Calculated properties

At the DFT-PBE level, Cs2TlFeF6 in Fm-3m (+2.25% shear strain between [110] and [001]) shows a calculated band gap of 0.68 eV.